We ran r2SCAN+rVV10 on ZrTe(10-11) (P-6m2) on a BaNiO3(10-10) (P63/mmc) substrate (remark: this method failed a lab check: work of separation) and found that its work of separation is 2.82 J/m².
When Fm-3m HfN(100) on Pa-3 PtP2(110) is calculated with r2SCAN+rVV10 (remark: this method failed a lab check: work of separation), the work of separation is 2.35 J/m².
We ran r2SCAN+rVV10 on ZrSiS(001) (P4/nmm) on a NbTe2(20-1) (C2/m) substrate and found that its work of separation is 0.32 J/m², its shortest distance across is 3.50 Å and its contact potential is -0.19 eV.
When I41/a HfGeO4(001) on P213 RuSi(100) is calculated with r2SCAN+rVV10, the work of separation is 1.23 J/m², the shortest distance across is 1.89 Å and the interface dipole is -0.31 eV.
When Nb(110)/Nb2C(0001) is calculated with r2SCAN+rVV10, the work of separation is 5.07 J/m², the work of adhesion (at most twice the metal's surface energy) is 4.96 J/m², the contact angle is 0 degrees and the spacing is 2.45 Å.
We ran r2SCAN+rVV10 on I4/mmm Pt2Si(112) on P63/mmc AgAlO2(10-10) (remark: this method failed a lab check: work of separation) and found that its work of separation is 1.23 J/m².
When Ti5Se4(100) (I4/m) on a RuSi(110) (P213) substrate is calculated with r2SCAN+rVV10 (remark: this method failed a lab check: work of separation), the work of separation is 1.50 J/m².
When P6/mmm TaB2(0001) on P63/mmc ZrNi3(0001) is calculated with r2SCAN+rVV10, the work of separation is 4.91 J/m², the shortest distance across is 2.42 Å and the contact potential is 0.22 eV.
When WN(0001) (P-6m2) on a TaIr3(111) (Pm-3m) substrate is calculated with r2SCAN+rVV10, the work of separation is 7.31 J/m², the shortest distance across is 2.66 Å and the contact potential is 0.01 eV.
We ran r2SCAN+rVV10 on Pm-3m LuMg(111) on P63/mmc AlTi4N3(0001) and found that its work of separation is 2.89 J/m², its shortest distance across is 2.88 Å and its contact potential is -1.11 eV.
We ran r2SCAN+rVV10 on HgCdTe2(100) (P-4m2) [zincblende (110)] on a HfGeTe4(010) (Cmc21) substrate and found that its work of separation is 0.16 J/m², its shortest distance across is 3.40 Å and its interface dipole is -0.16 eV.
We ran r2SCAN+rVV10 on YbSi2(11-20) (P6/mmm) on a Ti3AlC2(0001) (P63/mmc) substrate and found that its work of separation is 3.25 J/m², its shortest distance across is 2.48 Å and its contact potential is -0.83 eV.
We ran r2SCAN+rVV10 on Ti2AlN(0001) (P63/mmc) on a Sb2S3(101) (Pnma) substrate (remark: this method failed a lab check: work of separation) and found that its work of separation is 3.51 J/m².
When CuBSe2(103) (I-42d) on a RuAs2(001) (Pnnm) substrate is calculated with r2SCAN+rVV10, the work of separation is 1.21 J/m², the shortest distance across is 2.29 Å and the interface dipole is 0.11 eV.
When NiSi2(110) (Fm-3m) on a Cu6Sn5(001) (C2/c) substrate is calculated with r2SCAN+rVV10, the work of separation is 1.85 J/m², the shortest distance across is 2.33 Å and the contact potential is 0.16 eV.
When K3Sb(10-10) (P63/mmc) on a GaSb(110) (F-43m) substrate is calculated with r2SCAN+rVV10, the work of separation is 0.52 J/m², the shortest distance across is 2.72 Å and the interface dipole is -1.92 eV.
When Ta5Si3(101) (I4/mcm) on a ScAl3(111) (Pm-3m) substrate is calculated with r2SCAN+rVV10, the work of separation is 3.09 J/m², the shortest distance across is 2.62 Å and the contact potential is -0.12 eV.
When Al2O3(100) (C2/m) on a K3P(10-11) (P63/mmc) substrate is calculated with r2SCAN+rVV10, the work of separation is 0.51 J/m², the shortest distance across is 2.46 Å and the interface dipole is 2.05 eV.
We ran r2SCAN+rVV10 on Pb(111) on Ta2O5(111) (B-type pentoxide structure) (remark: this method failed a lab check: a work of adhesion's change between two substrates) and found that its work of separation is 0.41 J/m², its work of adhesion (at most twice the metal's surface energy) is 0.41 J/m² and its contact angle is 97 degrees.
We ran r2SCAN+rVV10 on ZnSnP2(110) (I-42d) on an Ag2SO4(011) (Fddd) substrate and found that its work of separation is 1.20 J/m², its shortest distance across is 2.08 Å and its interface dipole is 0.15 eV.
When PdGa(111) (P213) on an Y2SiO5(10-1) (C2/c) substrate is calculated with r2SCAN+rVV10 (remark: this method failed a lab check: work of separation), the work of separation is 1.03 J/m².
We ran r2SCAN+rVV10 on K2SO4(010) (Pnma) on an InP(110) (F-43m) substrate and found that its work of separation is 0.53 J/m², its shortest distance across is 2.27 Å and its interface dipole is -1.27 eV.
When Au(001)/TaSi2(11−21) is calculated with r2SCAN+rVV10, the work of separation is 2.87 J/m², the work of adhesion (at most twice the metal's surface energy) is 2.79 J/m², the contact angle is 0 degrees and the spacing is 1.90 Å.
We ran r2SCAN+rVV10 on CoSi2(110) (Fm-3m) on a NiB(111) (Cmcm) substrate and found that its work of separation is 3.45 J/m², its shortest distance across is 1.98 Å and its contact potential is -0.30 eV.
We ran r2SCAN+rVV10 on I4/mmm Sr2TiO4(001) on P31c Si3N4(10-10) and found that its work of separation is 2.25 J/m², its shortest distance across is 1.60 Å and its interface dipole is -2.53 eV.
When MgTe2O5(010) (Pbcn) on an InSe(0001) (R3m) substrate is calculated with r2SCAN+rVV10, the work of separation is 0.25 J/m², the shortest distance across is 3.04 Å and the interface dipole is 0.23 eV.
We ran r2SCAN+rVV10 on Sb2Te(0001) (P-3m1) on a FeNi3(111) (Pm-3m) substrate and found that its work of separation is 1.73 J/m², its shortest distance across is 2.57 Å and its contact potential is -0.88 eV.
We ran r2SCAN+rVV10 on ZnSe(100) (F-43m) on a ZrO2(001) (P42/nmc) substrate and found that its work of separation is 0.45 J/m², its shortest distance across is 2.02 Å and its interface dipole is 0.73 eV.
When NiAs(10-10) (P63/mmc) on a GaSb(110) (F-43m) substrate is calculated with r2SCAN+rVV10 (remark: this method failed a lab check: work of separation), the work of separation is 0.80 J/m².
When NdN(100) (Fm-3m) on a Ba2SnO4(001) (I4/mmm) substrate is calculated with r2SCAN+rVV10, the work of separation is 0.56 J/m², the shortest distance across is 2.68 Å and the interface dipole is 1.46 eV.
We ran r2SCAN+rVV10 on HfRu(110) (Pm-3m) on an AlGaN2(100) (Pmc21) [wurtzite (11-20)] substrate (remark: this method failed a lab check: work of separation) and found that its work of separation is 2.94 J/m².
When GeO2(10-10) (P3121) on an AlP(110) (F-43m) substrate is calculated with r2SCAN+rVV10, the work of separation is 2.02 J/m², the shortest distance across is 1.68 Å and the interface dipole is 0.47 eV.